Calculated properties

Calculations on Al3AuSc2 (10-10) (space group P63/mmc) (13.9 Å thin film) with HSE yield a computed band gap Eg of 0.00 eV.
With BEEF-vdW, we obtain for Yb2Sb4O8BrCl (space group I4/mmm) (remark: 4f levels left out) a computed band gap Eg of 0.00 eV.
With HSE, we obtain for the (11-20) surface of HfZrPd4In2 (space group P-6m2) (4.5 Å film) a computed band gap Eg of 0.00 eV.
Calculations on Cu3Pt (100) (space group I4/mmm) (9.3 Å thin film) with rev-vdW-DF2 yield a computed band gap Eg of 0.00 eV. When bulk Cu3Pt (disordered fcc (A1), Fm-3m) is measured, the band gap is 0 eV (metallic, no gap).
Calculations on Li2CN2 (100) (space group I4/mmm) (5.5 Å thin film) with PBE0@PBE yield a computed band gap Eg of 5.05 eV.
With WC, we obtain for Pt2SeS (space group P4/mmm) a computed band gap Eg of 0.00 eV.
With HSE, we obtain for CuBa2P2O8 (space group C2/m) (remark: not the ground state) a computed band gap Eg of 3.65 eV.
With HISS, we obtain for the (10-10) surface of La2Fe3 (space group P-3m1) (3.5 Å film) a computed band gap Eg of 0.00 eV.